{"formula": "LaRhTe", "sg": "F-43m", "xc": "DFT (PBE)", "net magnetic moment [μB per atom]": 0.0}
{"formula": "CrPSe3", "sg": "P-1", "xc": "r2SCAN+rVV10", "volume [Å³ per atom]": 22}
{"formula": "Co4NiRh", "sg": "P-6", "xc": "DFT (r2SCAN)", "density [g/cm³]": 9.76, "energy above competing phases [meV/atom]": 13, "cohesive energy [eV/atom]": 4.84, "states at Fermi level [per eV per atom]": 0.77}
{"formula": "F2Hg", "sg": "Pnma", "xc": "DFT (r2SCAN)", "formation energy [eV per atom]": -1.6, "measured": "F2Hg (cubic, Fm-3m): formation enthalpy = -422.6 kJ/mol (298 K)"}
{"formula": "ordered Sn0.5Ge0.5Te", "sg": "Pmn2_1", "xc": "rev-vdW-DF2", "density [g/cm³]": 6.16, "energy above competing phases [meV/atom]": 47, "states at Fermi level [per eV per atom]": 0.01}
{"formula": "O3V2", "sg": "Ibca", "xc": "r2SCANh", "largest atomic moment [μB]": 1.55, "magnetisation [T]": 0.45, "lead of parallel spins over the best other order [meV per magnetic atom]": -7, "measured": "O3V2 (monoclinic, C2/c): ordered moment = 1.2 μB (for V, antiferromagnetic phase)"}
{"formula": "Sb5TiU3", "sg": "P6_3/mcm", "xc": "r2SCAN+rVV10", "formation energy [eV per atom]": -0.7}
{"formula": "Ge2La4Rh", "sg": "I-42d", "xc": "DFT (r2SCAN)", "density [g/cm³]": 6.69, "energy above competing phases [meV/atom]": 56, "cohesive energy [eV/atom]": 4.97, "states at Fermi level [per eV per atom]": 0.45}
{"formula": "ILa2", "sg": "P6_3/mmc", "case": "without spin polarization", "xc": "r2SCAN+rVV10", "formation energy [eV per atom]": -0.8}
{"formula": "Cr2H13Li5", "sg": "C2/m", "xc": "DFT (PBEsol)", "formation energy [eV per atom]": -0.3}
{"formula": "thortveitite-type As2Mg2O7", "xc": "r2SCAN+rVV10", "formation energy [eV per atom]": -2.1}
{"formula": "Ni6Si2Ta3", "sg": "Im-3m", "xc": "DFT (r2SCAN)", "remark": "the magnetic order is undecided", "largest atomic moment [μB]": 0.23, "magnetisation [T]": 0.13, "size of the spin polarisation at Fermi level [%]": 4}
{"formula": "Cu2GeTe3", "sg": "Imm2", "xc": "r2SCAN+rVV10", "density [g/cm³]": 6.11, "energy above competing phases [meV/atom]": 15, "cohesive energy [eV/atom]": 3.40, "states at Fermi level [per eV per atom]": 0.15, "measured": "Cu2GeTe3 (phase not stated): density = 5.92 g/cm³"}
{"formula": "HfO7SSe", "sg": "Pmn2_1", "xc": "hybrid DFT (HSE06)", "theoretical least direct gap [eV]": 5.99}
{"formula": "Fe3Na2O6", "sg": "P-1", "xc": "DFT (r2SCAN)", "formation energy [eV per atom]": -1.7}
{"formula": "Li4ReO5", "sg": "I4/m", "xc": "DFT (r2SCAN)", "density [g/cm³]": 5.65, "energy above competing phases [meV/atom]": 32, "cohesive energy [eV/atom]": 4.88, "states at Fermi level [per eV per atom]": 0.10}